{"formula": "α-quartz silica", "case": "Na interstitial (Naᵢ), charge 0, spin 1/2, about C1 symmetry, nucleus: O with 2 Si at 1.60 to 1.72 Å and 1 Na at 2.18 Å, 1.72 Å from the atom with the most spin", "xc": "HSE06", "remark": "this charge is never the stable one", "principal ¹⁷O hyperfine value (smallest in size) [MHz]": -28.2, "principal ¹⁷O hyperfine value (middle in size) [MHz]": -28.4, "principal ¹⁷O hyperfine value (largest in size) [MHz]": -35.9, "core-polarization part of the isotropic ¹⁷O hyperfine coupling [MHz]": 1.21}
{"formula": "monoclinic ZrO2", "sg": "P21/c", "case": "interstitial O next to interstitial O, charge +1, spin 1/2, about C1 symmetry, nucleus: O with 1 O at 1.45 Å and 3 Zr at 2.14 to 2.37 Å, part of the defect, 3.83 Å from the atom with the most spin", "xc": "HSE06", "principal ¹⁷O hyperfine value (smallest in size) [MHz]": 0.31, "principal ¹⁷O hyperfine value (middle in size) [MHz]": 0.69, "principal ¹⁷O hyperfine value (largest in size) [MHz]": 0.90, "core-polarization part of the isotropic ¹⁷O hyperfine coupling [MHz]": -0.11}
{"formula": "monoclinic hafnium oxide", "sg": "P2₁/c, No. 14", "case": "N interstitial complexed with a H interstitial (Nᵢ–Hᵢ), charge +1, spin 1/2, about C1 symmetry, nucleus: O with 1 N at 1.35 Å and 3 Hf at 2.17 to 2.33 Å, 1.35 Å from the atom with the most spin", "xc": "HSE06", "remark": "this charge is never the stable one", "principal ¹⁷O hyperfine value (smallest in size) [MHz]": 10.7, "principal ¹⁷O hyperfine value (middle in size) [MHz]": 14.5, "principal ¹⁷O hyperfine value (largest in size) [MHz]": -86.7, "core-polarization part of the isotropic ¹⁷O hyperfine coupling [MHz]": 25.5}
{"formula": "MgO", "sg": "Fm-3m", "case": "C on O's site, charge +2, spin 1, about C2v symmetry, nucleus: O with 6 Mg at 2.09 to 2.16 Å, 2.78 Å from the atom with the most spin, mean of 4 alike", "xc": "HSE06", "remark": "this charge is never the stable one", "principal ¹⁷O hyperfine value (smallest in size) [MHz]": -0.26, "principal ¹⁷O hyperfine value (middle in size) [MHz]": -0.35, "principal ¹⁷O hyperfine value (largest in size) [MHz]": -7.37, "core-polarization part of the isotropic ¹⁷O hyperfine coupling [MHz]": 1.72}
{"formula": "zincite (zinc oxide)", "case": "H interstitial complexed with a Cu-on-Zn substitution (Hᵢ–Cu_{Zn}), charge +1, spin 1/2, about Cs symmetry, nucleus: O with 1 Cu at 1.84 Å and 3 Zn at 1.98 to 2.02 Å, 1.84 Å from the atom with the most spin, mean of 2 alike", "xc": "HSE06", "principal ¹⁷O hyperfine value (smallest in size) [MHz]": -1.03, "principal ¹⁷O hyperfine value (middle in size) [MHz]": -1.30, "principal ¹⁷O hyperfine value (largest in size) [MHz]": -42.4, "core-polarization part of the isotropic ¹⁷O hyperfine coupling [MHz]": 11.0}
{"formula": "IGZO", "sg": "P2/m, No. 10", "case": "Pt-on-Ga substitution (Pt_{Ga}), Ga and Zn ordered in rows, charge +2, spin 1/2, about C1 symmetry, nucleus: O with 1 Pt at 1.85 Å and 2 Zn at 2.10 to 2.13 Å, 1.85 Å from the atom with the most spin", "xc": "HSE06", "principal ¹⁷O hyperfine value (smallest in size) [MHz]": 15.1, "principal ¹⁷O hyperfine value (middle in size) [MHz]": 19.2, "principal ¹⁷O hyperfine value (largest in size) [MHz]": -84.3, "core-polarization part of the isotropic ¹⁷O hyperfine coupling [MHz]": 27.2}
{"formula": "alpha-Al2O3", "sg": "R-3c", "case": "Sn on Al's site, charge 0, spin 1/2, about C3 symmetry, nucleus: O with 4 Al at 1.86 to 2.01 Å, 3.2 Å from the atom with the most spin, mean of 3 alike", "xc": "HSE06", "remark": "this charge is never the stable one", "principal ¹⁷O hyperfine value (smallest in size) [MHz]": -6.32, "principal ¹⁷O hyperfine value (middle in size) [MHz]": -6.37, "principal ¹⁷O hyperfine value (largest in size) [MHz]": -9.35, "core-polarization part of the isotropic ¹⁷O hyperfine coupling [MHz]": 0.45}
{"formula": "HZO", "sg": "Pc, No. 7", "case": "Hf vacancy (V_{Hf}), polar orthorhombic phase, Hf and Zr in alternate (001) planes, charge -1, spin 1/2, about C1 symmetry, nucleus: O with 1 O at 1.32 Å, 1 Hf at 2.26 Å and 1 Zr at 2.42 Å, 1.32 Å from the atom with the most spin", "xc": "HSE06", "remark": "the state is in doubt", "principal ¹⁷O hyperfine value (smallest in size) [MHz]": 18.9, "principal ¹⁷O hyperfine value (middle in size) [MHz]": 23.7, "principal ¹⁷O hyperfine value (largest in size) [MHz]": -157, "core-polarization part of the isotropic ¹⁷O hyperfine coupling [MHz]": 47.8}
{"formula": "hafnon (hafnium silicate)", "case": "Si antisite on the Hf site (Si_{Hf}), charge +1, spin 1/2, about C1 symmetry, nucleus: O with 2 Si at 1.69 to 1.79 Å and 1 Hf at 2.52 Å, 2.64 Å from the atom with the most spin", "xc": "HSE06", "remark": "a lower, rearranged state exists", "principal ¹⁷O hyperfine value (smallest in size) [MHz]": -3.98, "principal ¹⁷O hyperfine value (middle in size) [MHz]": -4.08, "principal ¹⁷O hyperfine value (largest in size) [MHz]": -17.9, "core-polarization part of the isotropic ¹⁷O hyperfine coupling [MHz]": 3.54}
{"formula": "Si2N2O", "sg": "Cmc21", "case": "interstitial H, charge 0, spin 1/2, about Cs symmetry, nucleus: O with 2 Si at 1.62 Å, 2.44 Å from the atom with the most spin", "xc": "HSE06", "remark": "this charge is never the stable one", "principal ¹⁷O hyperfine value (smallest in size) [MHz]": -12.3, "principal ¹⁷O hyperfine value (middle in size) [MHz]": -12.4, "principal ¹⁷O hyperfine value (largest in size) [MHz]": -23.1, "core-polarization part of the isotropic ¹⁷O hyperfine coupling [MHz]": 2.41}
{"formula": "4H-silicon carbide", "sg": "P6₃mc, No. 186", "case": "O interstitial complexed with a N interstitial (Oᵢ–Nᵢ), 4H polytype, charge 0, spin 1/2, about Cs symmetry, nucleus: O with 1 C at 1.36 Å and 3 Si at 1.81 to 2.10 Å, part of the defect, 2.11 Å from the atom with the most spin", "xc": "HSE06", "remark": "this charge is never the stable one", "principal ¹⁷O hyperfine value (smallest in size) [MHz]": 7.63, "principal ¹⁷O hyperfine value (middle in size) [MHz]": 8.37, "principal ¹⁷O hyperfine value (largest in size) [MHz]": -35.2, "core-polarization part of the isotropic ¹⁷O hyperfine coupling [MHz]": 11.7}
{"formula": "zircon (ZrSiO₄)", "case": "Si vacancy (V_{Si}), charge -1, spin 1/2, about C1 symmetry, nucleus: O with 2 Zr at 1.95 to 1.96 Å, 2.52 Å from the atom with the most spin", "xc": "HSE06", "remark": "the state is in doubt", "principal ¹⁷O hyperfine value (smallest in size) [MHz]": -10.5, "principal ¹⁷O hyperfine value (middle in size) [MHz]": -10.6, "principal ¹⁷O hyperfine value (largest in size) [MHz]": -24.7, "core-polarization part of the isotropic ¹⁷O hyperfine coupling [MHz]": 3.57}
{"formula": "cubic indium oxide", "case": "In vacancy complexed with a Mg-on-In substitution (V_{In}–Mg_{In}), charge -1, spin 1/2, on the In site with 6 O at a mean 2.18 Å and the In site with 6 O at a mean 2.19 Å, about C1 symmetry, nucleus: O with 4 In at 2.16 to 2.26 Å, 3.61 Å from the atom with the most spin", "xc": "HSE06", "principal ¹⁷O hyperfine value (smallest in size) [MHz]": -2.06, "principal ¹⁷O hyperfine value (middle in size) [MHz]": -2.30, "principal ¹⁷O hyperfine value (largest in size) [MHz]": -11.2, "core-polarization part of the isotropic ¹⁷O hyperfine coupling [MHz]": 2.27}
{"formula": "rutile germanium dioxide", "case": "O vacancy complexed with a N-on-O substitution (V_{O}–N_{O}), charge +2, spin 1/2, about C2v symmetry, nucleus: O with 3 Ge at 1.88 to 1.92 Å, 2.58 Å from the atom with the most spin, mean of 4 alike", "xc": "HSE06", "principal ¹⁷O hyperfine value (smallest in size) [MHz]": -1.98, "principal ¹⁷O hyperfine value (middle in size) [MHz]": -2.85, "principal ¹⁷O hyperfine value (largest in size) [MHz]": -17.0, "core-polarization part of the isotropic ¹⁷O hyperfine coupling [MHz]": 3.28}